r²SCAN+U run on Ac2CoSnO6 (C2/m) finished: electron effective mass me* along the b direction = 1.1 mₑ, me* at 6° from the ab-plane normal = 1.5 mₑ, effective mass of electrons at an angle of 6° to the crystallographic a axis = 1.6 mₑ